Simulation summary

Compound & System & Theory & Remark & Result \\
\hline
HCHO* → HCO* + H* on acac-precovered Rh(111) (1.9 acac/nm²) & 1.57 nm² cell, acac: acetylacetonate & rev-vdW-DF2 & this method missed its lab check on clean surfaces' barriers & ETS − EIS, with the adsorbed reactant as initial state 0.14 eV; activation energy of the reverse reaction from the separately adsorbed products 0.51 eV \\
dissociation of adsorbed H2O2 into 2 adsorbed OH on Mo(110) with 4.5 preadsorbed N(CH3)2 per nm² & supercell area of 1.12 nm² & rev-vdW-DF2 & this method missed its lab check on clean surfaces' barriers; the layer rearranges into a higher form than its reference, and a lower one may exist; only an estimate, as no saddle converged; the top lies below the separated reactants or products & ETS − EIS, with the adsorbed reactant as initial state -0.05 eV; activation energy of the reverse reaction from the separately adsorbed products 5.12 eV \\
reaction Ru(C6H6)(chd)* → Ru(chd)* + C6H6* on Ru(10-11) & chd: 1,3-cyclohexadiene & optB88-vdW//rev-vdW-DF2 & the same calculation in rev-vdW-DF2 missed its lab check; the path may rise further; only an estimate, as no saddle converged; further bonds break past the saddle & ETS − EIS, with the adsorbed reactant as initial state 0.69 eV; saddle-point energy with respect to the gaseous reactant -1.19 eV \\
CH3CH2OH(ads) → CH2CH2OH(ads) + H(ads) on Ir(111) at a CO precoverage of 7.8 nm⁻² & supercell area of 1.03 nm² & RPBE//rev-vdW-DF2 & the layer rearranges into a higher form than its reference, and a lower one may exist; the barrier may be too high, as the path starts above the reactants' lowest state; the reactant is unbound in this method, so this means little & ETS − EIS, with the adsorbed reactant as initial state 1.71 eV \\
reaction CoCp(CO)2* → Co(CO)2* + (Cp)* on Si-terminated CoSi2(111) precovered with 5.4 CH3 per nm² & supercell area of 1.49 nm² & RPBE//rev-vdW-DF2 & the surface itself rearranges; DFT didn't follow the whole path; the reactant is unbound in this method, so this means little & ETS − EIS, with the adsorbed reactant as initial state 0.15 eV \\
ring-opening step cyclo[C(CHCH)CCCHCH]* → CHCHCCHCHCC* on the Al-terminated NiAl(100) surface & - & optB88-vdW//rev-vdW-DF2 & the same calculation in rev-vdW-DF2 missed its lab check & ETS − EIS, with the adsorbed reactant as initial state 1.86 eV \\
decomposition CHCC* → CH* + C2* on CuAl(001) in its η2 phase (Al/Cu-terminated, axes b < c < a) & - & r²SCAN+rVV10//rev-vdW-DF2 & the same calculation in rev-vdW-DF2 missed its lab check; the surface itself rearranges; a much lower path may exist & ETS − EIS, with the adsorbed reactant as initial state 1.98 eV \\